BaSrSe2O8 in No. 164 | r²SCAN+D3(BJ)-ATM | average ε∞: 2.524 | mean long-wavelength refractive index: 1.589 | linear birefringence (e-ray index minus o-ray index): -0.029
MoTi2Al in No. 225 | MS2 | calculated energy gap: 0.00 eV